Compound, Symmetry, Theory, Result
Ca(O2)2, P4_2/mnm, r2SCAN, calculated direct band gap 1.03 eV
Zn2(NH2)Cl3, C2, r2SCAN, ρ 2.98 g/cm^3; E_coh per atom 3.04 eV/atom